MoSi<sub>2</sub>N<sub>4</sub> in No. 160 was studied in DFT (r2SCAN), where its heat of formation equals -1.1 eV/atom.
Within r2SCAN+U+rVV10, Rb<sub>2</sub>MnTiCl<sub>6</sub> in No. 8 is found to have a heat of formation of -2.0 eV/atom.
Within DFT (r2SCAN), Ca2PCl in R-3m is found to have a heat of formation of -1.9 eV/atom.
Within DFT (r2SCAN), SrZnOsO<sub>5</sub> in No. 15 is found to have a heat of formation of -1.8 eV/atom.
La<sub>3</sub>FeSb<sub>6</sub> in No. 5 was studied in DFT (r2SCAN), where its heat of formation equals -0.9 eV/atom.
Within DFT (r2SCAN), GdURu<sub>6</sub>C<sub>2</sub> in No. 225 is found to have a heat of formation of -0.2 eV/atom.
Within DFT (PBE), MgAg2Sn in I4/mmm is found to have a heat of formation of -0.1 eV/atom.
Within DFT (r2SCAN), Zr<sub>3</sub>Os<sub>5</sub>Be in No. 189 is found to have a heat of formation of -0.2 eV/atom.
Rb<sub>2</sub>Ce<sub>2</sub>ZnTe<sub>5</sub> in No. 63 was studied in r2SCAN+rVV10, where its heat of formation equals -1.4 eV/atom.
Within DFT (r2SCAN), ThNiCu in No. 191 is found to have a heat of formation of -0.3 eV/atom.
Within DFT (r2SCAN), LiCu3O4 in P-1 is found to have a heat of formation of -1.0 eV/atom.
L-Mg<sub>2</sub>NF was studied in DFT (r2SCAN), where its heat of formation equals -2.0 eV/atom.